Simulation summary

O-vacancy defect in a-InGaZnO4 cooled at 270 K ps⁻¹, Fermi level at the conduction band minimum, against ½O2
functional: DFT-HSE06
remark: a learned potential made the glass; not checked against measurements
σ(E_f) over sites, q = +2: 0.73 eV

amorphous indium gallium oxide (In:Ga = 1:1 in atomic ratio) with interstitial chlorine, Fermi level at the conduction band minimum, against ½Cl2
functional: DFT-r2SCAN
remark: a learned potential made the glass; not checked against measurements
σ(E_f) over sites, q = -1: 0.38 eV

O vacancy in amorphous In–Zn–O with a cation ratio In:Zn of 1:5, Fermi level at the conduction band minimum, against ½O2
functional: HSE06 (relaxed in HSE06)
remark: a learned potential made the glass; not checked against measurements
σ(E_f) over sites, q = +2: 0.63 eV

O vacancy in amorphous In–Ga–O with a cation ratio In:Ga of 3:1, Fermi level at the conduction band minimum, against ½O2
functional: HISS
remark: a learned potential made the glass; not checked against measurements; some of its traps are shallow in r2SCAN, and may ionise in a larger cell
σ(E_f) over sites, q = 0: 0.45 eV

N_O in amorphous In-Ga-Zn-O (In:Ga:Zn = 3:2:1), Fermi level at the conduction band minimum, against ½N2 and ½O2
functional: DD-PBE0
remark: a learned potential made the glass; not checked against measurements, and a related check on crystals missed; a single hole may be bound too weakly
σ(E_f) over sites, q = 0: 0.23 eV

F on O's site in amorphous In-Ga-Zn oxide (In:Ga:Zn = 4:2:3), Fermi level at the conduction band minimum, against ½F2 and ½O2
functional: HISS
remark: a learned potential made the glass; not checked against measurements
σ(E_f) over sites, q = +1: 0.34 eV

F_O in amorphous In-Ga-Zn-O (In:Ga:Zn = 2:1:3), Fermi level at the conduction band minimum, against ½F2 and ½O2
functional: DD-PBE0
remark: a learned potential made the glass; not checked against measurements; some of its traps are shallow in r2SCAN, and may ionise in a larger cell
σ(E_f) over sites, q = -1: 0.44 eV

O vacancy that has trapped two H in amorphous Ga2O3, Fermi level at the conduction band minimum, against ½O2 and ½H2
functional: DD-PBE0
remark: a learned potential made the glass; not checked against measurements
σ(E_f) over sites, q = +2: 0.28 eV
σ(E_f) over sites, q = 0: 0.29 eV

an O vacancy holding one H in amorphous In-Ga-Zn oxide (In:Ga:Zn = 1:4:1), Fermi level at the conduction band minimum, against ½O2 and ½H2
functional: DD-PBE0
remark: a learned potential made the glass; not checked against measurements
σ(E_f) over sites, q = +1: 0.37 eV

N on O's site in amorphous In-Ga oxide (In:Ga = 2:1), Fermi level at the conduction band minimum, against ½N2 and ½O2
functional: DD-PBE0
remark: a learned potential made the glass; not checked against measurements, and a related check on crystals missed
σ(E_f) over sites, q = +1: 0.55 eV
σ(E_f) over sites, q = -1: 0.24 eV

interstitial F in amorphous In-Ga-Zn oxide (In:Ga:Zn = 5:1:6), Fermi level at the conduction band minimum, against ½F2
functional: DFT-r2SCAN
remark: a learned potential made the glass; not checked against measurements
σ(E_f) over sites, q = -1: 0.26 eV

Cl on O's site in amorphous In-Ga oxide (In:Ga = 1:2), Fermi level at the conduction band minimum, against ½Cl2 and ½O2
functional: HISS
remark: a learned potential made the glass; not checked against measurements
σ(E_f) over sites, q = +1: 0.79 eV

interstitial fluorine in amorphous indium gallium zinc oxide (In:Ga:Zn = 10:1:1), Fermi level at the conduction band minimum, against ½F2
functional: DD-PBE0
remark: a learned potential made the glass; not checked against measurements
σ(E_f) over sites, q = -1: 0.33 eV

O-site N in amorphous In-Zn mixed oxide ([In]:[Zn] = 1:3), Fermi level at the conduction band minimum, against ½N2 and ½O2
functional: DFT-r2SCAN
remark: a learned potential made the glass; not checked against measurements, and a related check on crystals missed
σ(E_f) over sites, q = +1: 0.54 eV
σ(E_f) over sites, q = -1: 0.24 eV

interstitial Cl in amorphous In-Ga-Zn oxide (In:Ga:Zn = 2:1:1), Fermi level at the conduction band minimum, against ½Cl2
functional: DD-PBE0
remark: a learned potential made the glass; not checked against measurements
σ(E_f) over sites, q = -1: 0.64 eV

O vacancy that has trapped two H in amorphous In2O3, Fermi level at the conduction band minimum, against ½O2 and ½H2
functional: HSE06 (relaxed in HSE06)
remark: a learned potential made the glass; not checked against measurements
σ(E_f) over sites, q = +2: 0.32 eV
σ(E_f) over sites, q = 0: 0.54 eV

N on O's site in amorphous In-Zn oxide (In:Zn = 1:2), Fermi level at the conduction band minimum, against ½N2 and ½O2
functional: HISS
remark: a learned potential made the glass; not checked against measurements, and a related check on crystals missed
σ(E_f) over sites, q = +1: 0.41 eV
σ(E_f) over sites, q = -1: 0.29 eV

oxygen vacancy in 1:3:6 amorphous In-Ga-Zn oxide (In:Ga:Zn cation ratio), Fermi level at the conduction band minimum, against ½O2
functional: DFT-HSE06
remark: a learned potential made the glass; not checked against measurements; some of its traps are shallow in r2SCAN, and may ionise in a larger cell
σ(E_f) over sites, q = 0: 0.27 eV

interstitial H in amorphous In-Ga-Zn oxide (In:Ga:Zn = 5:1:3), Fermi level at the conduction band minimum, against ½H2
functional: DFT-HSE06
remark: a learned potential made the glass; not checked against measurements; some of its traps are shallow in r2SCAN, and may ionise in a larger cell
σ(E_f) over sites, q = -1: 0.31 eV

interstitial hydrogen in amorphous indium gallium zinc oxide (In:Ga:Zn = 2:3:1), Fermi level at the conduction band minimum, against ½H2
functional: DFT-r2SCAN
remark: a learned potential made the glass; not checked against measurements
σ(E_f) over sites, q = +1: 0.24 eV
standard deviation of E_form across sites for q = -1 (only the hydride included at q = -1): 0.33 eV

V_O filled by two H in amorphous In-Ga-Zn-O, In:Ga:Zn = 2:1:2, Fermi level at the conduction band minimum, against ½O2 and ½H2
functional: HISS
remark: a learned potential made the glass; not checked against measurements
σ(E_f) over sites, q = +2: 0.50 eV
σ(E_f) over sites, q = 0: 0.41 eV

F on O's site in amorphous In-Zn oxide (In:Zn = 1:1), Fermi level at the conduction band minimum, against ½F2 and ½O2
functional: DD-PBE0
remark: a learned potential made the glass; not checked against measurements; the sites that gave a value needn't be typical; some sites trap no further electrons; some of its traps are shallow in r2SCAN, and may ionise in a larger cell
σ(E_f) over sites, q = -1: 1.16 eV

interstitial oxygen in amorphous indium gallium zinc oxide (In:Ga:Zn = 4:1:1), Fermi level at the conduction band minimum, against ½O2
functional: HSE06 (relaxed in HSE06)
remark: a learned potential made the glass; not checked against measurements, and a related check on crystals missed
σ(E_f) over sites, q = 0: 0.28 eV
σ(E_f) over sites, q = -1: 0.26 eV
σ(E_f) over sites, q = -2: 0.39 eV

O vacancy holding two H in amorphous Ga-Zn oxide (Ga:Zn = 2:1), Fermi level at the conduction band minimum, against ½O2 and ½H2
functional: DFT-HSE06
remark: a learned potential made the glass; not checked against measurements
σ(E_f) over sites, q = +2: 0.59 eV
σ(E_f) over sites, q = 0: 0.24 eV

F_O in amorphous In-Ga-Zn-O (In:Ga:Zn = 3:1:1), Fermi level at the conduction band minimum, against ½F2 and ½O2
functional: DFT-HSE06
remark: a learned potential made the glass; not checked against measurements; some sites trap no further electrons
σ(E_f) over sites, q = +1: 0.36 eV

interstitial fluorine in amorphous indium gallium zinc oxide (In:Ga:Zn = 1:1:4), Fermi level at the conduction band minimum, against ½F2
functional: DD-PBE0
remark: a learned potential made the glass; not checked against measurements
σ(E_f) over sites, q = -1: 0.18 eV

one H sitting in an O vacancy of amorphous Ga-Zn oxide having Ga:Zn = 1:1, Fermi level at the conduction band minimum, against ½O2 and ½H2
functional: HSE06 (relaxed in HSE06)
remark: a learned potential made the glass; not checked against measurements; some of its traps are shallow in r2SCAN, and may ionise in a larger cell
σ(E_f) over sites, q = -1: 0.42 eV

N_O in amorphous In-Ga-Zn-O (In:Ga:Zn = 3:1:2), Fermi level at the conduction band minimum, against ½N2 and ½O2
functional: HISS
remark: a learned potential made the glass; not checked against measurements, and a related check on crystals missed
σ(E_f) over sites, q = +1: 0.56 eV
σ(E_f) over sites, q = -1: 0.54 eV

F_O in amorphous In-Ga-Zn-O (In:Ga:Zn = 1:3:2), Fermi level at the conduction band minimum, against ½F2 and ½O2
functional: DFT-r2SCAN
remark: a learned potential made the glass; not checked against measurements
σ(E_f) over sites, q = +1: 0.46 eV

N on O's site in amorphous In-Ga-Zn oxide (In:Ga:Zn = 1:1:2), Fermi level at the conduction band minimum, against ½N2 and ½O2
functional: DFT-r2SCAN
remark: a learned potential made the glass; not checked against measurements, and a related check on crystals missed
σ(E_f) over sites, q = +1: 0.50 eV
σ(E_f) over sites, q = -1: 0.27 eV

O-site N in amorphous In-Zn mixed oxide ([In]:[Zn] = 2:1), Fermi level at the conduction band minimum, against ½N2 and ½O2
functional: DFT-HSE06
remark: a learned potential made the glass; not checked against measurements, and a related check on crystals missed; a single hole may be bound too weakly
σ(E_f) over sites, q = 0: 0.21 eV